With r²SCAN on HSE06 geometries, we obtain for a W substitutional on Hf neighboring a vacant O site in monoclinic hafnium oxide (charge -1, spin 3/2, on the O site with 3 Hf at a mean 2.08 Å, about C1 symmetry, nucleus: Hf with 7 O at 2.05 to 2.25 Å, 3.31 Å from the atom with the most spin) a spin density integrated over the atom's Voronoi cell of 0.017 electrons.